When Hf3N2O3 (Cmcm, no. 63) is calculated with vdW-DF-cx, the CBM effective mass is 0.87 m0.

When KO2Y (R-3m, no. 166) (in the KBiO2 lattice) is calculated with PBE, the CBM effective mass is 0.44 m0.

When SSeTe5Zn7 (Cm, no. 8) is calculated with LDA, the CBM effective mass is 0.10 m0.

When Al4GaN6Y (Cm, no. 8) (biaxially strained by +4.5% in the (100) plane) is calculated with GLLB-SC, the CBM effective mass is 0.30 m0.

When Al4As4InSb (Imm2, no. 44) is calculated with LDA, the CBM effective mass is 0.12 m0.

We ran PBEsol on GeO8Si2Sn (C2, no. 5) and found that its CBM effective mass is 0.60 m0.

We ran PBE on HfO8Sn3 (P2/m, no. 10) (biaxially strained by -1.2% in the (001) plane) and found that its CBM effective mass is 0.23 m0.

We ran revPBE on tantalum(V) oxide (Pmmn, no. 59) (-1.5% uniaxial deformation along [001]) and found that its CBM effective mass is 0.40 m0.

We ran PBE+D3(BJ) on CdO2Sn (P4mm, no. 99) (in the SnMgO2 lattice) and found that its CBM effective mass is 0.33 m0.

When Cl5Cs3Rb2 (P4/mmm, no. 123) is calculated with PBE, the CBM effective mass is 0.37 m0.

When GeSi7 (R3m, no. 160) is calculated with LDA, the CBM effective mass is 0.26 m0.

We ran LDA on t-zirconium oxide (biaxially strained by -1.5% in the (100) plane) and found that its CBM effective mass is 0.76 m0.

We ran BLYP+D3 on AlCu2InTe4 (I-4, no. 82) and found that its CBM effective mass is 0.06 m0.

We ran WC on O6PbSrTi2 (P4mm, no. 99) (under uniaxial strain of +3% in the [110] direction, other dimensions fixed) and found that its CBM effective mass is 0.64 m0.

When O4SiSn (C2, no. 5) is calculated with PBE, the CBM effective mass is 0.64 m0.

We ran PBE on quartz (silicon dioxide) (P3221, no. 154) (biaxially strained by -1% in the (0001) plane) (remark: doubtful: the differences between the cells may be largely numerical noise or rounding) and found that its CBM effective mass is 0.53 m0. Experiment gives SiO2 (amorphous) an electron mass of 0.5 m_e (film, tunnelling effective mass, thermally grown thin oxide, Fowler-Nordheim tunnelling).

We ran r²SCAN on an atomically thin sheet of scandium(III) chloride and found that its CBM effective mass is 4.52 m0.

When a sheet of SbNbC2 (-2.4% uniaxial strain in its plane, at right angles to a shortest lattice vector) is calculated with LDA, the CBM effective mass is 0.25 m0.

When Cl8I3Sb (P-1, no. 2) (+0.5% uniaxial deformation along [100]) is calculated with optB88-vdW (remark: doubtful), the CBM effective mass is 2.02 m0.

We ran PBE on BaI2PY (P-6m2, no. 187) (6 GPa) and found that its CBM effective mass is 1.26 m0.

We ran PBE+D3 on Cs2LiBiBr6 (Fm-3m) and found that its CBM effective mass is 0.49 m0.

When In3O6Sc (R3, no. 146) (+1.6% biaxial strain parallel to (0001), zero out-of-plane strain) is calculated with LAK, the CBM effective mass is 0.28 m0.

We ran GLLB-SC on GeO6Si2 (C222, no. 21) and found that its CBM effective mass is 0.60 m0.

We ran PBE on hafnium zirconate (Pc, no. 7) (12 GPa) and found that its CBM effective mass is 1.85 m0.